Simulation summary

PdPtGe [Pm, monoclinic]; PBEsol; mean Pt–neighbor distance (4 nearest neighbors) 2.541 Å
Pd5PtGe3 [Amm2, orthorhombic]; LDA; mean Pt–neighbor distance (4 nearest neighbors) 2.633 Å
Pd3Ir2PtGe3 [Pm, monoclinic]; PBEsol; mean Pt–neighbor distance (4 nearest neighbors) 2.684 Å; mean Ir–neighbor distance (4 nearest neighbors) 2.447 Å
Pd3RuPt2Si3 [Amm2, orthorhombic]; PBEsol; mean Pt–neighbor distance (4 nearest neighbors) 2.448 Å